Within HSE06, an In vacancy near the Al2O3/cation-terminated In0.5Ga0.5As(001) interface (0.3 Å into the In0.5Ga0.5As from interface 2, the lower cation-terminated (001) face of In0.5Ga0.5As against Al2O3, at a site bonded to 2 As + 3 O, Fermi level at the VBM of In0.5Ga0.5As, against tetragonal In) (remark: one site in one model; includes a wider rearrangement of the stack; a hybrid's energy for a metal is a doubtful reference; not checked against measurements) is found to have a ΔH_f (q = +2) of 2.78 eV, a ΔH_f (q = -2) of 4.26 eV and a ΔH_f (q = -3) of 5.07 eV.